First-principles data

HISS gives the AlZnNi₄ (100) surface (space group C2/m, No. 12) (d_slab = 11.5 Å) a density of states within about 0.2 eV of the Fermi level of 0.409 states/eV per atom.
r2SCAN gives the RhIr₂ (100) surface (space group I4/mmm, No. 139) (d_slab = 5.4 Å) a density of states within about 0.2 eV of the Fermi level of 1.766 states/eV per atom.
PBEsol predicts that the Zn₆Cu₅Pd (010) surface (space group Cmmm, No. 65) (d_slab = 11.4 Å) has a density of states within about 0.2 eV of the Fermi level of 0.364 states/eV per atom.
r2SCAN predicts that AlCu₅Co (space group I4mm, No. 107) has a density of states within about 0.2 eV of the Fermi level of 0.359 states/eV per atom, a spin polarisation near the Fermi level of -19.93 % and a largest spin moment on one atom of 1.961 μB.
r2SCAN gives the Zn₂AuY₃ (110) surface (space group P4/mmm, No. 123) (d_slab = 10.0 Å) a density of states within about 0.2 eV of the Fermi level of 0.724 states/eV per atom.
r2SCAN gives CuSnSb2 (space group I-42d) a density of states within about 0.2 eV of the Fermi level of 0.510 states/eV per atom.
LDA gives the Al₆CuNiPt₂ (112̄0) surface (space group P3m1, No. 156) (d_slab = 6.2 Å) a density of states within about 0.2 eV of the Fermi level of 0.405 states/eV per atom.
r2SCAN predicts that Rh₂CsAs₂ (space group I4/mmm, No. 139) has a density of states within about 0.2 eV of the Fermi level of 0.305 states/eV per atom.